| formula | space group | case | method | result |
|---|---|---|---|---|
| Ni₃Au₃Sn₂ | Pm, no. 6 | - | DFT-PBE | density 12.86 g/cm³; mean distance to the nearest neighbour 2.649 Å; lattice constant a 5.602 Å; lattice constant b 4.289 Å; lattice constant c 5.628 Å; β of the conventional cell 106.4 ° |
| CdHgI₄ | C2/m, no. 12 | - | PBE+D3(BJ) | density 6.324 g/cm³; mean distance to the nearest neighbour 3.008 Å; lattice constant a 13.86 Å; lattice constant b 4.268 Å; lattice constant c 7.403 Å; β of the conventional cell 100.1 ° |
| LiMg₁₄SbO₁₆ | P4/mmm, no. 123 | - | DFT-PBEsol | density 3.844 g/cm³; mean distance to the nearest neighbour 2.059 Å; lattice constant a 8.552 Å; lattice constant c 4.282 Å; mean distance from the Sb site to its 6 nearest neighbours 2.206 Å |
| C15 TiCo₂ | - | uniaxial strain ε = -1.5% along [001] | DFT-PBEsol | density 7.829 g/cm³; mean distance to the nearest neighbour 2.436 Å; shortest distance from Co to its first shell of neighbours 2.309 Å; longest distance from Co to its first shell of neighbours 2.332 Å; mean transverse strain 0.489 % |